HSE run on cubic Ba₂GdTaO₆ (space group Fm3̄m) finished: calculated smallest direct band-gap energy Eg,dir = 4.88 eV, calculated Eg (with SOC) = 4.73 eV
r²SCAN run on cubic Y₄Pd₁₂P (space group Im3̄m) finished: absorption cross section per unit volume of a small sphere in water from 400 to 700 nm = 13 μm²/μm³, absorption cross section per unit volume of a small sphere in water from 700 to 1350 nm = 5.3 μm²/μm³
r2SCAN+rVV10 run on Na2BeBr4 (space group Pnma) finished: mean atoms-in-molecules (AIM) basin volume for Na = 9.6 Å3, mean atoms-in-molecules (AIM) basin volume for Be = 2.1 Å3, mean atoms-in-molecules (AIM) basin volume for Br = 41.5 Å3
r2SCAN+rVV10 run on orthorhombic CsSmSiS₄ (space group P2₁2₁2₁) finished: formation enthalpy = -1.70 eV per atom
r²SCAN run on La8Ge5P (space group I-4) finished: electric field gradient Vzz at P = 2.77 ×10²¹ V/m², asymmetry parameter η of the P EFG tensor = 0.00
r²SCAN run on Zr6PtSb2 (space group P-62m) finished: C11 = 210 GPa, C12 = 88.4 GPa, C13 = 89.8 GPa, C33 = 174 GPa, C44 = 78.3 GPa
HSE run on triclinic C₁₀H₂₄CoN₂O₁₆S₂ (space group P1̄) finished: calculated energy band gap = 4.31 eV
HSE run on monoclinic ordered Sr₃SbAs₀.₅P₀.₅ (space group P2₁/c) finished: calculated energy band gap = 1.55 eV